When N substituting for O in Mg2HfO4 (Fd-3m) (12.5% N) is calculated with MS0, the net spin magnetization integrated over the cell is 1 μ_B and the largest on-site spin moment is 0.570 μ_B.
We ran GGA-PBEsol on cubic FeNiRh4S8 (F-43m, #216) and found that its calculated Eg is 0.16 eV.
We ran HSE on the tetragonal Au5Ag4Ge(101) surface (P4/mmm, #123) (11.4 Å film) (remark: doubtful: it includes the strain energy of another functional's geometry) and found that its surface energy per unit area is 0.87 J m⁻².
When the (11-20) surface of La3P2 (R-3m) (8.3 Å film) is calculated with r²SCAN, the density of states within about 0.2 eV of the Fermi energy is 0.825 states/eV per atom.
When a neutral Se vacancy (V_Se) (site 5 of 9) in triclinic Ta2Sn3SSe9 (P1, #1) (30-atom cell, from the pure elements) is calculated with HSE06+D3(BJ) (remark: doubtful: it includes the strain energy of another functional's geometry), the formation enthalpy is 2.04 eV.
When C incorporated on the N sublattice (C_N) (site 1 of 3) in monoclinic YScN2 (C2, #5) (1 in 24) is calculated with HSE, the substitution energy is 4.54 eV.
When Pb incorporated on the Al sublattice (Pb_Al) (site 2 of 3) in trigonal In3Al3P5Sb (P3m1, #156) (1 in 12) is calculated with r2SCAN+SOC, the density of states within about 0.4 eV of the Fermi energy is 0.075 states/eV per atom.
We ran HSE on a neutral N vacancy (site 2 of 4) in NbW2AlN4 (Pm) (32-atom cell, from the pure elements) (remark: doubtful: it includes the strain energy of another functional's geometry) and found that its formation enthalpy is 1.43 eV.